Formula	System	Functional	Remark	Work function with the adsorbate [eV]
adsorbate-free Cu(111)	reacted GaI3 (split into GaI (on Cu) and 2 × I (on Cu)), coverage 1.14 per nm²	r2SCAN on r2SCAN+rVV10 geometries	other products may be lower	4.56